First-principles data

Formula	System	Theory	Remark	Result
a-InGaZnO₄ model prepared by cooling at 3 K/ps	Ga atom (bonded to 4 O; 3.92 Å from the defect) at an O vacancy holding one H (charge +1; as H on metal; the missing O was bonded to 2 Ga and 1 Zn; nearest metals Ga at 1.7 Å, Zn at 1.8 Å, Ga at 2.1 Å, Zn at 3.6 Å and In at 3.6 Å)	LAK on r²SCAN geometries	such values missed their lab check; a learned potential made the glass; includes a lasting rearrangement of the glass; the sign means little, as η is near 1	quadrupole coupling C_Q of ⁷¹Ga -24.5 MHz
a-In–Ga–Zn–O with cation ratio In:Ga:Zn = 1:3:2	Ga atom (bonded to 4 O at 1.84 to 1.88 Å), no defects, quench #4	r²SCAN with semicore states	such values missed their lab check; a learned potential made the glass	quadrupole coupling C_Q of ⁷¹Ga -18.9 MHz
amorphous Ga₂O₃ (a-Ga₂O₃)	Ga atom (bonded to 4 O; 3.52 Å from the defect) at an O vacancy holding one H (charge -1; as H on metal; the missing O was bonded to 3 Ga; nearest metals Ga at 1.3 Å, Ga at 1.6 Å, Ga at 2.6 Å, Ga at 3.5 Å and Ga at 3.5 Å)	LAK on r²SCAN geometries	such values missed their lab check; a learned potential made the glass; metals trap two of the electrons, and in HSE06 such forms are almost never as stable as charge +1	quadrupole coupling C_Q of ⁷¹Ga -21.2 MHz
a-In–Ga–Zn–O with cation ratio In:Ga:Zn = 4:2:3	Ga atom (bonded to 5 O at 1.84 to 2.10 Å), no defects, quench #2	r²SCAN	such values missed their lab check; a learned potential made the glass	quadrupole coupling C_Q of ⁷¹Ga 13.4 MHz; field-gradient asymmetry η 0.38
amorphous In-Ga-Zn oxide (In:Ga:Zn = 2:1:1)	Ga atom (bonded to 4 O at 1.80 to 1.93 Å) (the lower in coupling of 2 such), defect-free, quenched sample 6	HSE06 on r²SCAN geometries	such values missed their lab check; a learned potential made the glass	quadrupole coupling C_Q of ⁷¹Ga 25.3 MHz